{"formula": "C2GeNb", "sg": "P3m1, no. 156", "xc": "rev-vdW-DF2", "DOS near E_F (about ±0.4 eV) [states/eV per atom]": 0.331}
{"formula": "MoIr", "sg": "Pmma", "case": "on the lattice of NbIr", "xc": "vdW-DF3-opt2", "DOS near E_F (about ±0.4 eV) [states/eV per atom]": 0.741}
{"formula": "HfIn2Nb3", "sg": "P1, no. 1", "case": "ε_biax = -3% in the (001) plane, all other strains zero", "xc": "GGA-PBEsol", "DOS near E_F (about ±0.4 eV) [states/eV per atom]": 0.721, "E_strain [meV atom⁻¹]": 36.96, "average of the two in-plane principal stresses (tension taken as positive) [GPa]": -11.17}
{"formula": "tungsten mononitride (WN)", "sg": "Pnma, no. 62", "xc": "r²SCAN", "DOS near E_F (about ±0.4 eV) [states/eV per atom]": 0.383}